{"formula": "Ti3Co2Rh", "sg": "P4/mmm", "xc": "r²SCAN", "shortest Ti–Co bond length [Å]": 2.58, "shortest Ti–Rh bond length [Å]": 2.67}
{"formula": "CsCo2P2", "sg": "I4/mmm", "xc": "r²SCAN", "shortest Co–P bond length [Å]": 2.18, "shortest Cs–P bond length [Å]": 3.58}
{"formula": "SrAgMnTe3", "sg": "P2_1/m", "xc": "r2SCAN+rVV10", "shortest Mn–Te bond length [Å]": 2.79, "shortest Ag–Te bond length [Å]": 2.80, "shortest Sr–Te bond length [Å]": 3.32}
{"formula": "PrGdH2Br4", "sg": "P-6m2", "xc": "r2SCAN+rVV10", "shortest Gd–H bond length [Å]": 2.28, "shortest Pr–H bond length [Å]": 2.28, "shortest Gd–Br bond length [Å]": 2.96, "shortest Pr–Br bond length [Å]": 3.02}
{"formula": "AgIn2Te4", "sg": "I-4", "xc": "r2SCAN+rVV10", "shortest Ag–Te bond length [Å]": 2.75, "shortest In–Te bond length [Å]": 2.80}
{"formula": "Ca3Rh2Ge2", "sg": "Pbcm", "xc": "r²SCAN", "shortest Rh–Ge bond length [Å]": 2.49, "shortest Ca–Rh bond length [Å]": 2.93, "shortest Ca–Ge bond length [Å]": 2.98}
{"formula": "LaY2Zn4Si4", "sg": "Immm", "xc": "r²SCAN", "shortest Zn–Si bond length [Å]": 2.33, "shortest Y–Si bond length [Å]": 3.14, "shortest La–Zn bond length [Å]": 3.15}
{"formula": "ScWTcOs", "sg": "F-43m", "xc": "r²SCAN", "shortest Sc–Os bond length [Å]": 2.72, "shortest Sc–Tc bond length [Å]": 2.72, "shortest W–Tc bond length [Å]": 2.72}
{"formula": "SrIr2In9", "sg": "P6/mmm", "xc": "r²SCAN", "shortest Ir–In bond length [Å]": 2.58, "shortest Sr–In bond length [Å]": 3.82}
{"formula": "Sr2Al2Si3", "sg": "C2/m", "xc": "r²SCAN", "shortest Si–Si bond length [Å]": 2.31, "shortest Al–Si bond length [Å]": 2.52, "shortest Sr–Si bond length [Å]": 3.12}
{"formula": "Y2SnGe", "sg": "P21/m", "xc": "r²SCAN", "shortest Sn–Ge bond length [Å]": 2.86, "shortest Y–Ge bond length [Å]": 2.98}
{"formula": "Ti2TaPt5", "sg": "Ibam", "xc": "r²SCAN", "shortest Ta–Pt bond length [Å]": 2.66, "shortest Ti–Pt bond length [Å]": 2.66}
{"formula": "Cu5Au4Zn2", "sg": "P2/m", "xc": "r²SCAN", "shortest Cu–Zn bond length [Å]": 2.49, "shortest Cu–Cu bond length [Å]": 2.50, "shortest Cu–Au bond length [Å]": 2.65}
{"formula": "Ti2In", "sg": "Cmcm", "xc": "r²SCAN", "shortest Ti–Ti bond length [Å]": 2.85, "shortest Ti–In bond length [Å]": 2.89}
{"formula": "LaPdAl3", "sg": "I4mm", "xc": "r²SCAN", "shortest Pd–Al bond length [Å]": 2.49, "shortest La–Al bond length [Å]": 3.23}
{"formula": "BaRhCuSb2", "sg": "P4/nmm", "xc": "r²SCAN", "shortest Rh–Sb bond length [Å]": 2.67, "shortest Cu–Sb bond length [Å]": 2.70, "shortest Ba–Rh bond length [Å]": 3.52}
{"formula": "Pt5Zn2Sn", "sg": "Pbam", "xc": "r²SCAN", "shortest Pt–Zn bond length [Å]": 2.62, "shortest Pt–Sn bond length [Å]": 2.68}
{"formula": "KCuHfTe2S", "sg": "Cmcm", "xc": "r2SCAN+rVV10", "shortest Cu–S bond length [Å]": 2.33, "shortest Cu–Te bond length [Å]": 2.57, "shortest Hf–S bond length [Å]": 2.64, "shortest K–S bond length [Å]": 3.32}
{"formula": "La2ZnSnBi3", "sg": "P-4m2", "xc": "r2SCAN+rVV10", "shortest Zn–Bi bond length [Å]": 2.76, "shortest Sn–Bi bond length [Å]": 3.22, "shortest La–Bi bond length [Å]": 3.33}
{"formula": "ScHfRu", "sg": "Amm2", "xc": "r²SCAN", "shortest Hf–Ru bond length [Å]": 2.62, "shortest Sc–Ru bond length [Å]": 2.70}
{"formula": "Ba5InAl5", "sg": "P-6m2", "xc": "r²SCAN", "shortest Al–Al bond length [Å]": 2.72, "shortest Ba–Al bond length [Å]": 3.51, "shortest Ba–In bond length [Å]": 3.51}
{"formula": "Na2LaYS4", "sg": "P2/m", "xc": "r²SCAN", "shortest Y–S bond length [Å]": 2.76, "shortest La–S bond length [Å]": 2.87, "shortest Na–S bond length [Å]": 2.91}
{"formula": "MnAuSe4", "sg": "P2/m", "xc": "r²SCAN", "shortest Se–Se bond length [Å]": 2.37, "shortest Au–Se bond length [Å]": 2.50, "shortest Mn–Se bond length [Å]": 2.59}
{"formula": "La2Pd6B", "sg": "P-3m1", "xc": "r²SCAN", "shortest Pd–B bond length [Å]": 2.17, "shortest La–Pd bond length [Å]": 2.94}